[HSE] Ga6InSb7 (R3): electron band mass = 0.03 m_e